Simulation summary

[DFT (PBEsol)] CsPb₂F₅ [I4/mmm], +0.8% uniaxial strain along [100] (remark: without LO-TO splitting): maximum zone-center phonon frequency (no LO-TO splitting) = 317 cm⁻¹